| Formula | Space group | Case | Theory | Remark | Result |
|---|---|---|---|---|---|
| SiF2 adsorbed on Si-terminated NbSi2(10-12) | - | - | RPBE//rev-vdW-DF2 | the same calculation in rev-vdW-DF2 missed its lab check | adsorption energy (negative if bound) -1.38 eV; formation energy (against HF(g), SiH4(g) and H2(g)) -2.27 eV |
| α-cristobalite SiO2(101) with 4.9 Si-CH3 per nm² | - | recoil ejection of H from the surface, kick along the outward normal to the H atom, which has 1 H-C bond to the surface and is outermost, 1.63 nm² cell at 0 K, one trajectory after a recoil of 5.198 eV | r2SCAN molecular dynamics | - | gain in potential energy (at 1.79 fs) 1.41 eV; gain in potential energy (at 4.1 fs) 3.32 eV; gain in potential energy (at 7.65 fs) 4.35 eV; gain in potential energy (at 16.76 fs) 4.68 eV; gain in potential energy (at 32.46 fs) 4.74 eV |
| otherwise H-terminated 4H-SiC(0001) | - | reaction N2(g) → N2* (addition to dangling bonds; one N atom bonds to each site) at two neighbouring top atoms (bare Si and bare Si), 0.98 nm² supercell | r2SCAN+rVV10 | its electronic state is in doubt | N-Si distance at the transition state (a bond that the reaction forms, shorter of two) 2.80 Å; N-Si distance at the transition state (a bond that the reaction forms, longer of two) 2.80 Å; lower bound on the transition state's imaginary frequency 109 cm-1 |
| amorphous In-Ga-Zn-O (In:Ga:Zn = 1:3:2) | - | O atom (bonded to 2 In and 1 Ga; 2.44 Å from the defect) at an O vacancy holding two H (charge 0; as two H on metals; the missing O was bonded to 2 Ga and 1 Zn; nearest metals Ga at 1.7 Å, Zn at 2.0 Å, Ga at 2.0 Å, Ga at 3.1 Å and In at 3.4 Å) | r2SCAN meta-GGA | not checked against measurements; a learned potential made the glass; with the core hole its sign may differ | initial-state O 1s binding-energy shift (relative to its element's mean in the defect-free film) 0.09 eV; initial-state O 1s binding-energy shift (relative to the same atom without the defect) -0.11 eV |
| an N vacancy near the interface of SiO2 on the polar faces of GaN | - | 5.9 Å into the GaN from interface 2, the N face, (000-1), of GaN against SiO2, at a site bonded to 4 Ga | HSE06 hybrid DFT | one site in one model; this method missed its lab check | vertical level above valence band of GaN (charge 0 to -1) 3.80 eV; relaxation energy after the vertical transition (charge 0 to -1) 0.70 eV; vertical level above valence band of GaN (charge -1 to 0) 2.33 eV; relaxation energy after the vertical transition (charge -1 to 0) 0.78 eV; mass-weighted displacement ΔQ between the charge states (0/-1) 3.1 amu^½ Å |
| Ta in place of one Ru atom 2.1 Å below the Ru(0001) surface | - | - | RPBE on rescaled rev-vdW-DF2 geometries | the same calculation in rev-vdW-DF2 missed its lab check on pure metals | substitution energy (Ta taken from solid Ta, Ru returned to solid Ru) -1.12 eV; segregation energy (from the like site 4.2 Å deep, negative if this site is favored) -0.49 eV |
| the first intermediate in the aqueous cleavage of the Si-N bond of SiF3-N(SiH3)2 (a cluster model of silicon nitride) by water (helped by ethylenediamine) | - | 3 further explicit waters, etchant at 1 mol/L, associative path; at this point: adduct | B3LYP-D4/C-PCM | - | Si-N distance (bond to the leaving group) 1.728 Å; Si-O distance (new bond) 1.828 Å; angle between the new bond and the bond to the leaving group 92 degrees |
| amorphous InGaO_x (In/Ga = 1/5) | - | Ga atom (neighbours O at 1.84, 1.85, 1.88 and 1.92 Å; nearest metal Ga at 2.94 Å; 2.39 Å from the defect) at an O vacancy (charge +2; the missing O was bonded to 1 In and 3 Ga; nearest metals In at 2.0 Å, Ga at 2.2 Å, Ga at 2.4 Å, Ga at 2.8 Å and Ga at 3.3 Å) | r2SCAN ΔSCF | not checked against measurements; a learned potential made the glass; includes a lasting rearrangement of the glass; without the cell's charged background, about 0.2 eV higher per unit of positive charge | core-level Ga 2p binding-energy shift (relative to its element's mean in the defect-free film) 0.68 eV |
| bare monoclinic HfO2(001) | - | ordered monolayer of the sulfonic acid C12H26O3S (R-SO3H → RSO3* + H*, R = dodecyl, H* on a surface anion), 3.79 molecules per nm², 1 per cell | BEEF-vdW on rev-vdW-DF2 geometries | this kind of calculation missed its lab check; such changes were mostly too negative | change in work function on coating (the step in the vacuum level, with no band bending) -1.21 eV |
| beta-Si3N4 | - | Mn replacing Si, lowest-energy structure taken separately for each charge | r2SCAN meta-GGA | not checked against measurements | transition level above valence band (-1/-2) 2.61 eV; pressure coefficient of the transition level's height above the valence band (-1/-2) 25 meV/GPa; pressure coefficient of the transition level's depth below the conduction band (-1/-2) -10 meV/GPa |
| fluorinated monoclinic ZrO2(-111), with 18.0 F per nm² | - | ligand transfer F* + Hacac → acac* + HF, which hands acac to a top Zr atom (originally bonded to 5 F and 3 O), 1.33 nm² cell | transition-state theory on RPBE//r2SCAN+rVV10 | r2SCAN+rVV10 missed its lab check on barriers; the barrier may be largely the molecule's release from another site; the products lie above the transition state; the starting site has a lower form; the surface is metastable, as it has a lower form | log10 of the rate of crossing the barrier in s⁻¹ (from the gas at 1 Torr, per free site, 150 °C) -22.0; log10 of the rate of crossing the barrier in s⁻¹ (from the gas at 1 Torr, per free site, 250 °C) -18.0; log10 of the rate of crossing the barrier in s⁻¹ (from the gas at 1 Torr, per free site, 350 °C) -15.2 |
| RuAl | Pm-3m | Fe diffusion via vacancies, replacing aluminum, paired with a vacancy on the Al sublattice, rich limits from elemental solids or vacancy formation energy falling to zero, secondary compounds ignored | r2SCAN meta-GGA | this method missed its lab check; the vacancy wasn't relaxed in its final electronic state; diffusion in real samples may be far faster | activation energy of diffusion with equilibrium vacancies (Ru-rich) 6.25 eV; activation energy of diffusion with equilibrium vacancies (Al-rich) 7.68 eV |